Simulation summary

* AcLi2NaP2 [P-3m1], Sr_{Ac}, 25% Sr: hybrid DFT (HSE06) (remark: doubtful: differences from other cells or methods may come from unequal k-meshes, smearings or other settings) calculated largest spacing between adjacent energy levels near the Fermi level 1.512 eV
* ScZrPtPd, (110) film, about 9 Å thick: N12 density of electronic states g(E) within roughly 0.2 eV on either side of the Fermi level 0.985 states/eV per atom